DFT results

RPBE gives the (301) surface of copper silicide Cu8Si in I4/mmm (remark: on (301), next to Cu) a dissociation barrier of adsorbed O2 (RPBE) of 0.15 eV and a DFT-RPBE energy of side-by-side O2 dissociation products of -2.84 eV.